At the r²SCAN level, a (11-20)-oriented ScGaN₂ surface in P3m1, no. 156 (d_slab = 5.0 Å) shows a CBM depth below vacuum of 2.70 eV.
According to PBEsol+D3, a (010)-oriented Bi₃SbSeTe₅ surface in Cm, no. 8 (d_slab = 4.3 Å) has a CBM depth below vacuum of 3.61 eV.
At the GGA-PBE level, a (001)-oriented baddeleyite TiO₂ surface (d_slab = 7.5 Å) shows a CBM depth below vacuum of 4.83 eV. Measurements on TiO2 (rutile, P42/mnm) find an electron affinity of 4 eV (single crystal, derived from Au barrier height, assuming effective mass 9 m0, Au Schottky barrier).
According to HSE, a 2D sheet of SnBiSbTe₄ in R-3m, no. 166 (number of layers: 1) (remark: doubtful) has a CBM depth below vacuum of 4.21 eV.
At the HSE06@PBE level, the (0001) surface of SnO2 in P3121 (6.3 Å film) shows a CBM depth below vacuum of 6.17 eV. In the lab, SnO2 (P42/mnm) shows an electron affinity of 4.8 eV.
At the GGA-PBE level, a (0001) film of SiO2 (about 7 Å thick, with Se for the outermost O) shows a CBM depth below vacuum of 4.09 eV.
According to HSE06@PBE, a 2D sheet of AgNO₂ in Imm2, no. 44 (thickness of 2 layers) has a CBM depth below vacuum of 4.90 eV.
According to LDA, the (010) surface of In5NP3As in Imm2 (8.2 Å film) has a CBM depth below vacuum of 4.82 eV.
According to r²SCAN, the (110) surface of Ba2CaMoO6 in Fm-3m (8.8 Å film) has a CBM depth below vacuum of 3.11 eV.
According to GGA-PBE, a (10-10) film of ZnO (about 14 Å thick, with Cd for the outermost Zn) has a CBM depth below vacuum of 4.55 eV.
According to GGA-PBEsol, the (0001) surface of Rh2O3 in R-3c (9.2 Å film) has a CBM depth below vacuum of 4.58 eV.
At the GGA-PBEsol level, a sheet of ZrTiHf4S12 shows a CBM depth below vacuum of 5.48 eV.